We ran HSE06 on K3CaZn2F9 in P-3m1 and found that its calculated least direct gap is 7.22 eV and its calculated band gap with spin-orbit coupling is 7.22 eV. We ran r2SCAN on BiNi3La3 in P63/m, hexagonal and found that its mean interband ε2 from 800 to 2500 nm is 27. We ran r2SCAN+rVV10 on C38H8F20Mo2N2O8 in P-1, triclinic and found that its mean Bader basin volume (N) is 13.7 Å³, its mean Bader basin volume (H) is 6.4 Å³, its mean Bader basin volume (Mo) is 13.6 Å³, its mean Bader basin volume (C) is 8.5 Å³, its mean Bader basin volume (O) is 15.2 Å³ and its mean Bader basin volume (F) is 15.2 Å³. We ran r2SCAN+rVV10 on AlAuTe in C2/m, monoclinic and found that its band centre from the Fermi level (filled shells, Te 5p) is -3.59 eV. When Nb3CrSe6 in P6322, hexagonal is calculated with r2SCAN, the field gradient Vzz (Cr) is -1.83 ×10²¹ V/m², the field gradient's asymmetry (Cr) is 0.00, the quadrupole coupling size (Cr) is 6.63 MHz, the highest NQR line (Cr) is 3.32 MHz, the field gradient Vzz (Se) is 7.43 ×10²¹ V/m² and the field gradient's asymmetry (Se) is 0.26. We ran r2SCAN on Pd5AuSn4 in Immm and found that its reflectance (450 nm) is 51 %, its reflectance (550 nm) is 60 %, its reflectance (633 nm) is 63 % and its reflectance (650 nm) is 65 %. We ran r2SCAN on Sn2Ag6Ca in P4/mmm, tetragonal and found that its permittivity at 633 nm (ε1) is -7.8 and its permittivity at 633 nm (ε2) is 15. When PbSr5Se6 in C2/m, monoclinic is calculated with r2SCAN+rVV10, the electron density of states mass is 0.97 m_e, the effective density of conduction states at 300 K is 2.4e+19 per cm³, the distance to the next conduction band is 0.54 eV, the hole mass is 3.6 m_e, the hole density of states mass is 6.9 m_e and the effective density of valence states at 300 K is 4.5e+20 per cm³. When Sr6Ru3O14 in P3 is calculated with r2SCAN, the mean Bader basin volume (Sr) is 17.0 Å³, the mean Bader basin volume (Ru) is 11.9 Å³ and the mean Bader basin volume (O) is 15.7 Å³. We ran r2SCAN+SOC on Mo2Sb2O11 in R-3m and found that its valence spin splitting is 0.00 meV, its valence spin splitting coefficient α is 0.00 eV Å, its conduction spin splitting is 0.00 meV and its conduction spin splitting coefficient α is 0.00 eV Å. When C6H8N2O2 in P21/c, monoclinic is calculated with r2SCAN+rVV10, the electrons per atom (filled shells, C 2p) is 2.7, the band centre from the valence band top (filled shells, C 2p) is -5.66 eV, the electrons per atom (filled shells, H 1s) is 0.6, the band centre from the valence band top (filled shells, H 1s) is -5.76 eV, the electrons per atom (filled shells, O 2p) is 4.5 and the band centre from the valence band top (filled shells, O 2p) is -3.00 eV. We ran r2SCAN on SnAg3As7 in P21/m, monoclinic and found that its electrons per atom (filled shells, Ag 4d) is 9.8, its band centre from the valence band top (filled shells, Ag 4d) is -4.70 eV, its electrons per atom (filled shells, Sn 5s) is 1.5, its band centre from the valence band top (filled shells, Sn 5s) is -7.63 eV, its electrons per atom (filled shells, Sn 5p) is 2.5 and its band centre from the valence band top (filled shells, Sn 5p) is -3.71 eV.